First-principles data

Pb2SSe (R-3m, #166) by DFT (PBE) -> density 7.646 g/cm³, mean distance to the nearest neighbour 3.037 Å, lattice constant a 4.321 Å, lattice constant c 21.17 Å, mean distance from the Pb site to its 6 nearest neighbours 3.056 Å
L12 Fe3Ni, in the Fe3Pt lattice by MS2 (remark: doubtful: the cells may be in different spin or electronic states, so their differences needn't come from the stated change) -> net moment 2.14 μB/atom
InAl2GaSe6, sheet, +2.4% biaxial strain in its plane by DFT (PBE) -> mean distance to the nearest neighbour 2.470 Å, height between the outermost atoms 6.127 Å, shortest distance from In to its first shell of neighbours 2.679 Å, longest distance from In to its first shell of neighbours 2.775 Å
ScTaO4 (Cmc21) by MACE-MPA-0 (machine-learned potential) (remark: without LO-TO splitting) -> top optical phonon 955 cm-1
Se (C2/m, #12) by PBE+D3(BJ) -> density 5.943 g/cm³, mean distance to the nearest neighbour 2.666 Å, lattice constant a 6.744 Å, lattice constant b 3.796 Å, lattice constant c 5.174 Å, β of the conventional cell 91.27 °; vs observed: Se (hexagonal, P3121): density 4.8 g/cm³ (300 K)
ZrTiN2 (P-6m2, #187), (0001) in-plane biaxial strain of -0.75% by PET-MAD-S 1.6 (machine-learned potential) -> lowest optical phonon at the zone centre (negative if imaginary) 210.0 cm⁻¹
KO4Cl (F-43m, #216), at a pressure of 3 GPa by DFT (PBE) -> computed smallest direct gap 5.405 eV; vs observed: KO4Cl (Pnma) at ambient pressure: band gap 6.0 eV (approximate value)
L12 Pt3Ge by SCAN -> density of states within about 0.2 eV of the Fermi level 0.370 states/eV per atom, mean Fermi velocity 3.497 10⁵ m/s
CdZnO2 (R3m, #160), (0001) in-plane biaxial strain of +2% by DFT (PBE) -> strain normal to the (0001) plane -1.640 %
Hf3ZrO8 (I-42m), -1.5% biaxial strain in the (100) plane by DFT (PBE) (remark: doubtful) -> energy relative to the unstrained cell 6.849 meV/atom
Ge3S2Te (P-3m1, #164) by DFT-LDA -> lowest optical phonon at the zone centre (negative if imaginary) -123.4 cm⁻¹
Mg5S3Se2 (R3m, #160) by DFT (PBE) -> density 2.542 g/cm³, mean distance to the nearest neighbour 2.490 Å, lattice constant a 4.111 Å, lattice constant c 50.29 Å, mean distance from the Mg site to its 4 nearest neighbours 2.517 Å
luzonite-type Ga3InN4 by DFT (PBEsol) -> volume 12.3 Å³/atom
W4VN5 (I4/m, #87), in the Nb4VN5 lattice by DFT-LDA -> net moment 0.20 μB/atom
Li5AsO (F-43m, #216) by DFT (PBEsol) -> computed band gap 0.48 eV
LaY3Al8 (I-42d, #122) by DFT (PBE) -> energy relative to the P-4m2 order -1.221 meV/atom